First-principles data

At the r2SCAN ΔSCF on r2SCAN+rVV10 geometries level, a Sn atom (in C6H18N3Sn; bonded to 3 N, and to Rh of the surface) of reacted Sn(NMe2)4 (split into C6H18N3Sn (on Rh) and C2H6N (on Rh)) on bare Rh(111) (coverage 1.01 per nm²) (remark: not checked against measurements; other products may be lower) shows a core-level Sn 3d5/2 binding-energy shift (relative to Sn bonded to 4 N in gaseous Sn(NMe2)4, after adding the adsorbate-free surface's work function) of -0.70 eV, an initial-state part of the Sn 3d5/2 shift (relative to Sn bonded to 4 N in gaseous Sn(NMe2)4, after adding the adsorbate-free surface's work function) of 1.63 eV and a final-state (screening) part of the Sn 3d5/2 shift (relative to Sn bonded to 4 N in gaseous Sn(NMe2)4, after adding the adsorbate-free surface's work function) of -2.33 eV.